Zr2N2Te in #194, under biaxial strain of -1% in the (0001) plane
functional: r²SCAN+rVV10
computed electronic band gap: 0.00 eV

zinc-blende SiGe in F-43m
functional: TASK
computed direct gap E_g,dir: 2.820 eV

HgZn4Te4S in I-4
functional: r²SCAN
⟨ε_∞⟩: 8.298
directionally averaged long-wavelength refractive index: 2.881

ZrMo2CN2 in #107
functional: PET-MAD-S 1.6 (machine-learned potential)
volume per atom: 11.2 Å³/atom